Computed values

We ran HSE06 hybrid DFT on near-interface H interstitial in the o-HfO2(100)/a-Al2O3 stack (0.2 Å from interface 1 in a-Al2O3, bonded to 1 O for q = +1 and to 2 Al for q = -1) (remark: one site in one model; a metastable level; the H stays a proton, with its electrons on the stack's own atoms; this method missed its lab check) and found that its (+1/0) charge transition level above the VBM of orthorhombic HfO2 is 5.42 eV, its (+1/0) transition level below the conduction band minimum of orthorhombic HfO2 is 0.61 eV, its (+1/0) charge transition level above the VBM of amorphous Al2O3 is 5.07 eV and its trap level (+1/0) below EC of a-Al2O3 is 0.36 eV.
We ran RPBE//rev-vdW-DF2 on the reaction TiCpCl3(g) + 1/2 Si2Cl6(g) + 7/2 H2(g) → TiSi(s) + CpH(g) + 6 HCl(g) (remark: this method missed its lab check, putting depositions too far uphill) and found that its ΔE_elec of reaction is 4.92 eV, its Gibbs free energy of reaction at 200 °C and 1 bar partial pressure of each gas is 3.47 eV, its Gibbs free energy of reaction at 300 °C and 1 bar partial pressure of each gas is 3.16 eV and its Gibbs free energy of reaction at 400 °C and 1 bar partial pressure of each gas is 2.87 eV.